Calculations on N on O's site next to N on O's site in monoclinic HfO2 (space group P21/c) (charge +3, spin 1/2, on the O site with 3 Hf at a mean 2.08 Å and the O site with 3 Hf at a mean 2.08 Å, about C1 symmetry, nucleus: O with 4 Hf at 2.03 to 2.32 Å, 3.59 Å from the atom with the most spin) with hybrid DFT (HSE06) yield an isotropic ¹⁷O hyperfine coupling a of -3.23 MHz, an axial ¹⁷O hyperfine coupling b (A∥ = a + 2b) of -1.62 MHz, a quadrupole coupling eQVzz/h of ¹⁷O of 0.94 MHz, a field-gradient asymmetry η of 0.01, a net spin on the atom (in its Voronoi cell) of 0.011 electrons and a net p spin on the atom (in its PAW sphere) of 0.007 electrons.
Calculations on Ge on Si's site next to interstitial O in α-quartz SiO2 (space group P3221) (charge +2, spin 1, about C1 symmetry, nucleus: O with 1 Si at 1.64 Å and 1 Ge at 1.72 Å, 2.61 Å from the atom with the most spin) with hybrid DFT (HSE06) yield an isotropic ¹⁷O hyperfine coupling a of -2.93 MHz, an axial ¹⁷O hyperfine coupling b (A∥ = a + 2b) of -1.77 MHz, a quadrupole coupling eQVzz/h of ¹⁷O of -6.50 MHz, a field-gradient asymmetry η of 0.45, a net spin on the atom (in its Voronoi cell) of 0.016 electrons and a net s spin on the atom (in its PAW sphere) of 0.001 electrons.